Calculated properties

6H-SiC(0001)/Au interface | r2SCAN with HSE06 band edges (remark: this method failed its lab check) | electron injection barrier: 1.40 eV | hole injection barrier: 1.51 eV; vs experiment: Au on SiC (6H): Schottky barrier for electrons = 1.4 eV (n-type, I-V), Schottky barrier for holes = 1.53 eV (single crystal, (000-1) face, p-type, C-terminated face, XPS)